{"compound": "CaPdAl6", "space_group": "P4/mmm", "method": "DFT (LDA)", "formation energy [eV/atom]": -0.4}
{"compound": "ordered LaBr2I0.5Cl0.5", "space_group": "Amm2, no. 38", "system": "under an applied pressure of 2 GPa", "method": "DFT (r2SCAN)", "longest distance from Cl to its first shell of neighbours [Å]": 2.841, "change in volume [%]": -10.65}
{"compound": "Y2CuAgSe4", "space_group": "Cm", "method": "DFT (PBEsol)", "formation energy [eV/atom]": -1.2}
{"compound": "Sc3Zn2Ga", "space_group": "P-3m1, no. 164", "system": "(0001) in-plane biaxial strain of +1.6%", "method": "DFT (PBEsol)", "lowest optical phonon at the zone centre (negative if imaginary) [cm⁻¹]": 99.96}
{"compound": "WCo", "space_group": "Pmma, no. 51", "method": "DFT (r2SCAN)", "formation energy [eV/atom]": 0.2}
{"compound": "InGa3As3N", "space_group": "Pm, no. 6", "system": "under uniaxial strain of +1.2% in the [001] direction", "method": "DFT (r2SCAN)", "lattice constant a [Å]": 6.327, "lattice constant b [Å]": 3.878, "lattice constant c [Å]": 6.788, "density [g/cm³]": 5.612, "mean distance to the nearest neighbour [Å]": 2.233, "shortest distance from N to its first shell of neighbours [Å]": 1.970}
{"compound": "Li2HgSiSe4", "space_group": "I-4, no. 82", "method": "PET-MAD-S 1.6 (machine-learned potential)", "lowest optical phonon at the zone centre (negative if imaginary) [cm⁻¹]": 44.41}
{"compound": "Ca3Mg3Ag5Au", "space_group": "Cm, no. 8", "method": "DFT (r2SCAN)", "volume [Å³/atom]": 23}